With PET-OMAD-S (machine-learned potential), we obtain for V3Mn (Cmmm) (-1.2% uniaxial strain along [001]) an atomic volume of 12.1 Å3/atom. Calculations on tetragonal MgVPBr (No. 123) with DFT-PBE yield an atomic volume of 19.2 Å3/atom.